HSE06 on r2SCAN geometries gives an O atom (bonded to 1 In, 1 Ga and 2 Zn at 1.83 to 2.18 Å) in amorphous InGaZnO4 (cooled at 270 K/ps) (defect-free, quenched sample 2) (remark: such values missed their lab check; a learned potential made the glass) an electric quadrupole coupling constant C_Q of the O-17 nucleus of 3.00 MHz.